Experimentally, GeS (Pnma) has a refractive index of 3.267 (at 589 nm) and a refractive index of 3.48 (at 589 nm). Within r2SCAN+rVV10 shifted to the HSE06 gap, GeS [Imm2] is found to have a refractive index at 589 nm (along a) of 3.16, a refractive index at 589 nm (along b) of 3.24 and a refractive index at 589 nm (along c) of 3.38.